MnAlO3(OH) (space group Pm) / r²SCAN+rVV10 / volume: 7.9 Å³/atom
Sc₇Zr₂S₁₁ (space group P-1) / r²SCAN+rVV10 / density: 3.73 g/cm³ / energy above competing phases: 32 meV/atom / cohesive energy: 5.91 eV/atom / states at Fermi level: 0.33 per eV per atom